Simulation summary

rev-vdW-DF2 predicts that Sr2PtGa [Amm2, orthorhombic] has a formation energy of -0.70 eV/atom.
DFT-HSE06 predicts that Ti(CO3)2 [P21/c] has a formation energy of -1.92 eV/atom.
DFT-r2SCAN predicts that EuAl2S4 [Cccm, orthorhombic] has a formation energy of -1.66 eV/atom.
r²SCAN+rVV10 gives Ag2HgSiTe3Se [Cm] a formation energy of -0.14 eV/atom.
r²SCAN0 gives NaCl-type BaO a formation energy of -2.75 eV/atom. In experiments on it, the formation enthalpy is -553.5 kJ/mol, or -2.868 eV/atom (NaCl type, 298 K).
DFT-r2SCAN predicts that SrAl9ZrO15(BO3) [P63] has a formation energy of -3.32 eV/atom.
r²SCAN+rVV10 predicts that Ag2Ga2TeS3 [C2] has a formation energy of -0.52 eV/atom.
DFT-HSE06 predicts that tetragonal DyNbO4 has a formation energy of -3.30 eV/atom.
r²SCAN+rVV10 gives CuSiAsS [R3m, rhombohedral] a formation energy of -0.35 eV/atom.
r²SCAN+rVV10 predicts that sulvanite-type Cu3VTe4 [P-43m, cubic] has a formation energy of -0.28 eV/atom.
HSE06+D3 predicts that ordered Hg0.5Cd0.5Te0.5S0.5 [R3m, rhombohedral] has a formation energy of -0.39 eV/atom.
DFT-r2SCAN predicts that Ti2SnO6 [P42/mnm, tetragonal] (spin-paired calculation) has a formation energy of -2.81 eV/atom.
r²SCAN+rVV10 predicts that Al4V2O9 [P-3c1, trigonal] has a formation energy of -3.10 eV/atom.
DFT-PBEsol predicts that LaNb2Ge2 [I4/mmm] has a formation energy of -0.64 eV/atom.
r²SCAN+rVV10 gives Ba2As [R-3m, rhombohedral] a formation energy of -1.08 eV/atom.
r²SCAN+rVV10 gives Sr2Au3Bi [Fmmm, orthorhombic] a formation energy of -0.76 eV/atom.
DFT-r2SCAN predicts that La3V2N6 [I4/mmm, tetragonal] has a formation energy of -1.54 eV/atom.
DFT-r2SCAN predicts that ordered ScHf0.5Ti0.5Sn [P-4m2, tetragonal] has a formation energy of -0.57 eV/atom.
DFT-r2SCAN gives Hf4ZrC4 [C2/m, monoclinic] a formation energy of -1.00 eV/atom.
DFT-r2SCAN predicts that Cu7Ag [P4/mmm] has a formation energy of 0.05 eV/atom.
DFT-HSE06 gives monoclinic Y2WO6 a formation energy of -3.13 eV/atom. Experimentally, it has a formation enthalpy of -2929 kJ/mol.
DFT-r2SCAN predicts that Sc5HfN4 [C2/m, monoclinic] has a formation energy of -1.69 eV/atom.
DFT-r2SCAN predicts that Hf5ZrC4 [C2/m] has a formation energy of -0.85 eV/atom.
r²SCAN+rVV10 predicts that β-MnS [F-43m, cubic] has a formation energy of -1.11 eV/atom. When it is measured, the formation enthalpy is -47.6 kcal/mol (β, sphalerite, 298 K).